Crystal & Space group & System & Theory & Magnetic moment [μB per atom] \\
\hline
intermetallic Fe7Ni5 & Pmm2, orthorhombic & - & DFT-PBEsol & 1.7 \\
Ni3Cd & I4/mmm & - & DFT (LDA) & 0.2 \\
intermetallic Co5Pd3 & R3m, rhombohedral & pressure: 10 GPa & DFT-r2SCAN & 1.3 \\
intermetallic Ir2Co3PtAl2 & Pmmm, orthorhombic & biaxial ε∥ = -1%, (001) plane & HISS & 0.9 \\